Task: estimate the HSE06 hybrid DFT result for PbCs₂GeBr₆ (Fm-3m, cubic) (in the Cs₂PbGeCl₆ lattice).
Answer: calculated minimum direct band gap 0.596 eV